{"formula": "gas-phase ion-pair formation e⁻ + SnMe2Br2 → SnMeBr2⁻ + CH3⁺ + e⁻", "xc": "ωB97M-V//ωB97X-D3(BJ)", "remark": "not checked against measurements", "thermodynamic energy threshold E_thr at 0 K [eV]": 9.42}
{"formula": "5-layer stack of GaSe in AbbA BccB CaaC AbbA BccB stacking", "case": "sites labeled bottom to top, uppercase for anions and lowercase for cations", "xc": "DFT-LDA", "remark": "not checked against measurements", "VB edge position relative to E_vac on the upper side [eV]": -5.321, "E_CBM w.r.t. the vacuum above the top surface [eV]": -4.219}
{"formula": "SiCl2 adsorbed on Co/Si-terminated CoSi2(110)", "xc": "r2SCAN+rVV10//rev-vdW-DF2", "remark": "the same calculation in rev-vdW-DF2 missed its lab check on binding energies", "G_ads (harmonic), 10 Pa, 200 °C [eV]": -1.31, "G_ads (harmonic), 10 Pa, 300 °C [eV]": -1.06, "G_ads (harmonic), 10 Pa, 400 °C [eV]": -0.81}
{"formula": "polar orthorhombic (Pca21) HfO2 with Sr on 3.12% of the cation sites and compensating vacancies on 1.56% of the O sites", "case": "(111) thin film, in-plane biaxial strain 0%, one Hf31SrO63 quasirandom supercell, homogeneous ferroelectric switching along the polar/spacer layer-exchange path", "xc": "r2SCAN+rVV10", "remark": "this method missed its lab check; another path to the same state is lower; real films switch at far lower fields", "Ec (intrinsic, max. path slope, forward) [MV/cm]": 15.4, "Ec,int from the path's maximum slope, backward direction [MV/cm]": 13.5}
{"formula": "aqueous Ge-O scission with HF as the etching species (Ge(OH)2F-OSiH3 cluster for SiGe oxide)", "case": "1 M etchant, 3 more waters treated explicitly, associative channel", "xc": "ωB97M-V/SMD//B3LYP-D4", "remark": "this method missed its lab check", "ΔG‡ at 25 °C (maximum rise in G from the reactants or any prior minimum) [kJ mol⁻¹]": 28.2, "log10 of the Eyring rate constant per bond (s⁻¹) at 25 °C and 1 M etchant": 7.9, "Eyring log(k2/M⁻¹ s⁻¹) per bond at 25 °C and infinite dilution": 8.1}
{"formula": "silicon dangling bond with two Si neighbors and one O neighbor, near the interface of a HfO2/SiO2 bilayer on Si(001)", "case": "0.5 Å into the Si from interface 4, the lower (001) face of Si against SiO2, total charge 0, reaction: Si• + H2O → Si-OH + H", "xc": "LC-ωPBE + transition-state theory with a kT/h prefactor", "remark": "one path at one site in one model; the released atom ends up bonded, not free; not checked against measurements", "log10 of the backward rate constant in s⁻¹, including ZPE correction, at 125 °C": -8.9, "log10 of the backward rate constant in s⁻¹, including ZPE correction, at 400 °C": 0.2}
{"formula": "amorphous In-Ga-O with In:Ga = 2:1", "case": "Ga atom (bonded to 5 O; 3.27 Å from the defect) at interstitial H (charge -1; as a hydroxyl; nearest metals In at 2.4 Å, In at 2.5 Å, In at 2.6 Å, Ga at 2.8 Å and In at 3.1 Å)", "xc": "r2SCAN meta-GGA", "remark": "such values missed their lab check; a learned potential made the glass; the structure isn't a minimum in HSE06; it may ionize in a larger cell; metals trap two of the electrons, and in HSE06 such forms are almost never as stable as charge +1", "⁷¹Ga quadrupolar coupling constant C_Q [MHz]": 25.8, "asymmetry ηQ of the quadrupole coupling tensor": 0.10}
{"formula": "gas-phase reaction [Be(OMe)2]2 → 2 Be(OMe)2", "xc": "a collision-limit estimate on ωB97M(2)//PBE0-D3(BJ)", "remark": "not checked against measurements", "upper-bound log10 k(p→∞) at 200 °C, with k in s⁻¹": -4.0, "upper-bound log10 k(p→∞) at 300 °C, with k in s⁻¹": 0.5, "upper-bound log10 k(p→∞) at 400 °C, with k in s⁻¹": 3.6}
{"formula": "H-covered Si(001)-2×1", "case": "reaction GeH3(g) + H* → GeH4(g) (abstraction by a radical) at a surface Si atom, 2.36 nm² cell", "xc": "RPBE//r2SCAN+rVV10", "remark": "r2SCAN+rVV10 missed its lab check on barriers; a barrierless path may exist", "activation energy Ea measured from the adsorbed state [eV]": -0.04, "transition-state energy relative to the separated reactants [eV]": 0.14, "reverse activation barrier Ea,r with respect to the adsorbed products [eV]": 0.32, "overall barrier Eb (biggest climb from any state to a downstream state, up to and including desorption) [eV]": 0.18}
{"formula": "oxidation of the Si–H bond in SiHF2-H by H2O2 in aqueous solution", "case": "1 M etchant, +3 explicit H2O, multi-step oxidation", "xc": "LC-ωPBE-D3(BJ)/SMD//B3LYP-D4", "remark": "this method missed its lab check", "Gibbs free energy of association of the separated reactants into the reactant complex at 25 °C [kJ mol⁻¹]": 25.0, "activation free energy ΔG‡ from the isolated reactants to TS1 at 25 °C (H transfer with formation of the Si-O bond) [kJ mol⁻¹]": 34.2, "Gibbs free energy of the intermediate (adduct) relative to the separated reactants at 25 °C [kJ mol⁻¹]": 30.3, "Gibbs energy of the second transition state relative to the separated reactants (Si-O forms, H-O forms, Si-H breaks, O-O breaks and H transfer, 25 °C) [kJ/mol]": 99.2, "Gibbs energy ΔG of the post-reactive complex relative to the reactants at infinite separation (25 °C) [kJ mol⁻¹]": -438.2}
{"formula": "hydroxylated rutile SnO2(110), with 4.7 terminal OH and 4.7 bridging OH per nm², after adsorbing 3.1 HCl per nm²", "case": "A = 1.29 nm² per surface cell", "xc": "r2SCAN+rVV10", "remark": "sensitive to the slab's thickness", "mean Bader charge before the modification, lifted surface O bonded to 1 H of the added atoms [e]": -1.24, "mean Bader charge after the modification, lifted surface O bonded to 1 H of the added atoms [e]": -1.19}
{"formula": "IGZO", "sg": "R3m, No. 160", "case": "Hf_Ga defect, modeled as ordered, charge state q = +1", "xc": "DFT (PBEsol)", "remark": "its small supercell probably lowers the symmetry", "hafnium–oxygen distance for the 3 closest oxygen neighbors [Å]": 1.97, "harmonic hafnium–oxygen stretch constant for the 3 closest oxygen atoms [eV/Å²]": 15.7, "Hf–O distance (4th to 5th nearest O atoms) [Å]": 2.05, "bond-stretching force constant k between Hf and its 4th through 5th closest O atoms [eV/Å²]": 7.8}
{"formula": "B-diniobium pentoxide", "case": "Zn_i defect, with Δμ_Zn = 0 eV relative to the elemental phase", "xc": "r2SCAN with HSE06 band edges", "remark": "a lower state may be missing; not checked against measurements", "defect formation energy at the valence band maximum (q = +2) [eV]": -6.47, "E_form (EF at midgap) [eV]": -2.41}
{"formula": "unsupported 8-cation-layer (011) slab cleaved from ferroelectric o-HfO2 (Pca21)", "case": "polar axis ∥ c, 1 × (O → N at the P+ surface, O → F at the P− surface)/37 Å²", "xc": "PBEsol on r2SCAN+rVV10 geometries", "remark": "not checked against measurements; rough, as the bare film leaves this phase", "energy change from the bare film (per pair of charges put on the faces, taking up HF and NH3 and giving off H2O, negative if favorable) [eV]": 1.701}
{"formula": "V_W–H_ad complex (V = vanadium) in free-standing ML 2H-WSe2", "xc": "HSE06 hybrid DFT", "remark": "the same atoms are lower as another defect; such values missed their lab check", "(-1/0) CTL above the VBM [eV]": 1.37, "(-1/0) CTL below the CBM [eV]": 0.71, "(0/-1) charge transition level relative to the vacuum level [eV]": -4.11}
{"formula": "quartz (silicon(IV) oxide)", "sg": "P3_221, No. 154", "case": "B_Si-C_O associate, minimum-energy configuration at every charge state", "xc": "HSE06 hybrid DFT", "remark": "not checked against measurements", "change in defect formation energy at -1.5% volumetric strain under hydrostatic deformation, charge state +1, Fermi level at the VBM [meV]": -70, "change in defect formation energy at +1.5% volumetric strain under hydrostatic deformation, charge state +1, Fermi level at the VBM [meV]": 85, "ΔE_form (-2% biaxial strain, (001) plane, q = +1, EF at VBM) [meV]": -347, "ΔE_form (+2% biaxial strain, (001) plane, q = +1, EF at VBM) [meV]": 434, "change in defect formation energy at -1% strain under uniaxial stress along [100] for charge state +1, most favorable orientation, Fermi level at the VBM [meV]": -172, "change in defect formation energy at +1% strain under uniaxial stress along [100] for charge state +1, most favorable orientation, Fermi level at the VBM [meV]": 54}
{"formula": "the reactant complex of the gas-phase protolysis NiCp2 + N2H4 → Ni(NH2NH)Cp + CpH", "case": "triplet", "xc": "ωB97M-V//ωB97X-D3(BJ)", "remark": "not checked against measurements", "ΔH(298 K) relative to separated reactants [kJ mol⁻¹]": -12.8}
{"formula": "GB diffusion of S in the Σ5 (210)[001] symmetric tilt GB of fcc Ag", "xc": "r2SCAN meta-GGA", "remark": "this method missed its lab check; may depend on the cell's width", "activation energy for diffusion along [001] (including any defect formation energy) [eV]": 0.64, "minimum activation energy over directions, referenced to bulk diffusion [eV]": -0.59, "activation energy of the triple product sδD_gb minus that of bulk diffusion (easiest direction) [eV]": -1.16}
{"formula": "amorphous SiBCN (hydrogen content 8 at.%, cell composition Si28B24N54C8H10)", "case": "reaction B-C + HF → B-F + H-C of one molecule with one B-C bond, for cleavage of one typical 1.57 Å bond between the attacked B center with 2 N and 1 C ligands and a leaving C shared by 2 B and 2 Si at 108, 113 and 114 degrees to that bond", "xc": "r2SCAN+rVV10", "remark": "this method missed its lab check on reaction energies; the glass is a bond-switching model; this glass's gap and easiest reactions may be those of defects; the molecule splits at another bond first", "reaction energy relative to the gas-phase molecule and the pristine glass (negative = exothermic) [eV]": -1.05}
{"formula": "reaction IrOCl4(g) + e⁻ → IrCl4⁺(g) + O(g) + 2e⁻", "xc": "PBE0-D3(BJ)//ωB97X-D3(BJ)", "remark": "not checked against measurements", "thermodynamic energy threshold E_thr at 0 K [eV]": 12.26}
{"formula": "substitutional La_Hf defect at the (110) 180° domain wall of Pca2_1 Hf0.5Zr0.5O2", "case": "with the tetragonal pattern reversed and the polar layers in register, cations ordered in planes that alternate along c, charge -1, defect at (0, 0, 0) of the non-polar parent's cell, one defect per 74 Å² of wall", "xc": "r2SCAN+rVV10", "remark": "not checked against measurements; uncorrected for its images' field, which can attract the wall", "absolute domain-to-domain energy difference of the defect [eV]": 0.001}
{"formula": "Sn impurity at the Σ5 (210)[001] symmetric tilt grain boundary in face-centered cubic Ir", "case": "one impurity atom per 0.83 nm²", "xc": "RPBE", "remark": "only its sign in r2SCAN was checked against measurements; the fracture surfaces are metastable", "free-surface minus interface segregation energy per solute atom (Rice-Wang, negative = embrittling), with the most stable site on either fracture surface [eV]": -2.00}
{"formula": "cluster of 2 Ta atoms on the bare AlN(10-10) surface", "case": "lowest-lying isomer found, unreacted with the support", "xc": "DFT (PBEsol)", "remark": "the same calculation in r2SCAN+rVV10 missed its lab check; rests on an intact structure that is metastable against reacting with the surface", "formation energy per atom relative to the bulk metal [eV]": 3.06, "energy released per atom on forming the adsorbed cluster from free gas-phase atoms (positive if exothermic) [eV]": 5.87}
{"formula": "gas-phase dissociation RuMeF⁺ → RuMe⁺ + F", "xc": "ωB97M-V//ωB97X-D3(BJ)", "remark": "not checked against measurements; a ground state's spin is unsure", "0 K dissociation energy [eV]": 3.64}